Computed values

Formula  Case  Functional  Remark  log₁₀ of the equilibrium fractional surface coverage of the undissociated molecule at 400 °C, reactions excluded
bare W(110)  WF6 adsorbed on a full inhibitor layer of acetic acid (bound by AcOH → C2H3O2* + ½ H2; 7.4 per nm²), less one molecule per cell,, 1.48 nm² cell, gas at 10 Pa  transition-state theory on optB88-vdW//r2SCAN+rVV10  not checked against measurements; the adsorbed precursor is ionized, so this holds only at about one per cell; with estimated vibrations  -4.0